First-principles data

- diamond cubic elemental silicon (Fd-3m), selenium–vacancy pair (V_Si–Se_Si), charge -1, spin 1/2, about Cs symmetry, nucleus: Si with 4 Si at 2.36 to 2.40 Å, 4.12 Å from the atom with the most spin, mean of 2 alike: DD-PBE0 on HSE06 geometries (remark: sensitive to the k-mesh; rough, as it's sensitive to the k-mesh; the isotropic part lacks core polarization) ²⁹Si isotropic hyperfine coupling constant -26.0 MHz, axial spin-dipolar term b of the ²⁹Si A-tensor (A∥ = a_iso + 2b) -3.72 MHz